[OFR2] VTiGe [I4/mmm], uniaxial strain ∥ [100]: +1%, transverse dimensions constant: near-Fermi-level density of states (DOS, window half-width ≈ 0.2 eV) = 0.562 states/eV per atom
[vdW-DF-cx] Cu2AgSbTe4 [I-42m], (110) in-plane biaxial strain of -0.75%: near-Fermi-level density of states (DOS, window half-width ≈ 0.2 eV) = 0.229 states/eV per atom